DFT results

ωB97X-D3(BJ) predicts that the gas-phase abstraction MoH2(EtCp)2 + CH3 → MoH2(cyclo[C(CH2CH2)CHCHCHCH])(EtCp) + CH4 has an activation entropy ΔS‡ at 298 K and 1 bar for the doublet pathway from isolated reactants of -141.3 J/(mol K) and a zero-point energy correction to the activation enthalpy from separated reactants (doublet pathway) of -3.0 kJ/mol.

ωB97X-D3(BJ) gives the gas-phase ligand exchange MoH2(EtCp)2 + Al(CH3)3 → MoH(EtCp)2(CH3) + AlH(CH3)2 an entropy of activation at 298 K and 1 bar (singlet pathway, from separated reactants) of -197.8 J/(mol K) and a ΔZPE‡ (singlet, relative to separated reactants) of 4.4 kJ/mol.

ωB97X-D3(BJ) gives the metathesis reaction SiH2I2 + BBr3 → SiHBrI2 + BHBr2 in the gas phase an entropy of activation at 298 K and 1 bar (singlet pathway, from separated reactants) of -178.6 J/(mol K) and a ΔZPE‡ (singlet, relative to separated reactants) of 5.3 kJ/mol.

ωB97X-D3(BJ) predicts that the metathesis reaction WBr5 + GeH4 → WHBr4 + GeH3Br in the gas phase has an activation entropy ΔS‡ at 298 K and 1 bar for the doublet pathway from isolated reactants of -154.5 J/(mol K) and a zero-point energy correction to the activation enthalpy from separated reactants (doublet pathway) of 6.9 kJ/mol.